How well do first-principles methods describe Ho2Si2O7 (P21/c)?

Density: experiment: 5.82 g/cm³ (type D (monoclinic), powder, X-ray density); 5.76 g/cm³ (type D (monoclinic), powder, 293 K, pycnometer) | calculated: r2SCAN 6.65 g/cm³